[r²SCAN+D3(BJ)-ATM] YHSe2, neutral V_Se defect (3-fold site) in a sheet, calculated in a cell of 32 atoms (remark: doubtful): ionization potential (IP) = 6.36 eV
[r²SCAN] YPtAl (010) (Pnma, No. 62), 4.4 Å thick: surface energy = 1.54 J/m²
[HSE] Mg2La2Sb2O (I4/mmm, No. 139): calculated bandgap = 0.00 eV
[DD-PBE0] Yb2RuH6 (Fm-3m, No. 225), neutral He_i defect, calculated in a cell of 36 atoms (remark: 4f levels left out): calculated largest energy gap near the Fermi level = 4.294 eV, calculated gap between the highest occupied and lowest unoccupied levels = 4.294 eV
[GGA-PBEsol] Cs2PbF6 (11-20) (P-3m1, No. 164), 12.8 Å thick: ionization potential (IP) = 8.12 eV
[vdW-DF-cx] Ta2Ru3 (I4/mmm, No. 139): DOS near EF (about ±0.4 eV) = 0.696 states/eV per atom
[GGA-PBEsol] ordered Hf0.8Zr0.2Co (101) (P4/mmm, No. 123), 9.2 Å thick: net magnetic moment μ = 0.20 Bohr magnetons per atom
[r²SCAN] Ag8Ga (I4/mmm): average volume per atom = 17.1 Å^3/atom
[r²SCAN] NbIr3Al2 (P4/mmm, No. 123): average volume per atom = 14.2 Å^3/atom
[GGA-PBEsol] CsRbSe (P4/nmm, No. 129): average volume per atom = 44.6 Å^3/atom
[r²SCAN] Zr3SnN (Cmcm), C substituting for N, 1 in 6: DOS near EF (about ±0.4 eV) = 0.473 states/eV per atom
[mBJ] NaHgBiF6 (P3), neutral F interstitial, 27-atom cell: total spin magnetic moment of the cell = 1 Bohr magnetons, maximum spin magnetic moment on a single atom = 0.797 Bohr magnetons
[r²SCAN] Pt2AgZn2, slab model of the (100) surface, ≈7-Å-thick layer, indices in the ordered crystal's lattice basis: electron work function = 4.79 eV
[rev-vdW-DF2] Mn3Fe5 (Pmm2, No. 25): net magnetic moment μ = 0.00 Bohr magnetons per atom
[MS1] HgZn2Te3 (I-4m2), (100) surface, 4.4 Å film: calculated direct gap Eg,dir = 1.706 eV
[r²SCAN+rVV10] chalcostibite CuSbS2 (Pnma, No. 62): calculated largest energy gap near the Fermi level = 1.000 eV, calculated gap between the highest occupied and lowest unoccupied levels = 1.000 eV; vs experiment: band gap 1.5 eV
[r²SCAN] Ta2PdS6 (C2/m, No. 12), In_Pd defect, 1 of 5 replaced (remark: doubtful: it includes the strain energy of another functional's geometry): ΔE_sub = 0.57 eV
[HISS] ordered Rb0.2K0.8F, slab model of the (110) surface, ~11 Å thick ({321} of the parent cubic lattice), outermost K replaced by Na: calculated direct gap Eg,dir = 7.123 eV
[HSE] MoPt2SiGe2 (Pmc21, No. 26), neutral V_Ge defect (next to 2 Ge, 1 Mo and 5 Pt), 24-atom supercell, elemental reference states (remark: doubtful: it includes the strain energy of another functional's geometry): formation energy E_f = 2.46 eV
[r²SCAN+SOC] ScRu6P4 (P-6m2), neutral H interstitial, 33-atom cell: DOS near EF (about ±0.4 eV) = 0.396 states/eV per atom
[HSE] La2Cr2CSi2 (I4/mmm, No. 139): DOS near EF (about ±0.2 eV) = 0.341 states/eV per atom
[GGA-PBEsol] Rh3Si (I4/mcm, No. 140): average volume per atom = 13.2 Å^3/atom
[HISS] Ti3Mo3Al2 (10-10) (R32, No. 155), 6.1 Å thick: calculated bandgap = 0.00 eV
[r²SCAN+rVV10+SOC] Rb2KRhCl6 (P-3m1, No. 164) (remark: doubtful): hole effective mass mh* harmonically averaged over directions = 5.552 m0
[GGA-PBEsol] WTi2S6 (P-31m, No. 162): average volume per atom = 18.0 Å^3/atom
[MACE-MPA-0 (machine-learned potential)] SrZnC2O6 (R-3, No. 148): incompressibility = 83 GPa
[HSE06+D3(BJ)] NbSn2PtTe4Se4 (P2/m, No. 10) (remark: doubtful: it includes the strain energy of another functional's geometry): ΔEf = -0.34 eV per atom
[GGA-PBEsol] MgPbSnS3 (P3m1, No. 156) (remark: doubtful: the gap is so narrow that the bands may be crossed or inverted): calculated bandgap = 0.04 eV
[r²SCAN+D3(BJ)-ATM] Ti7Sn4 (R-3m), (10-11) surface, 4.8 Å film: DOS near EF (about ±0.2 eV) = 0.858 states/eV per atom
[GGA-PBEsol] BaZn2Al (R-3m, No. 166), neutral Al_Zn defect, 32-atom supercell, elemental reference states: formation energy E_f = 0.12 eV
[GGA-PBEsol] KAsSeO6 (11-20) (P312, No. 149), 4.8 Å thick: surface energy = 0.42 J/m²
[PBEsol+DMFT] YMn2O6 (P-31m, No. 162): largest persistent d-electron local moment in the paramagnet = 2.476 Bohr magnetons, instantaneous d-shell moment (maximum over sites) = 2.823 Bohr magnetons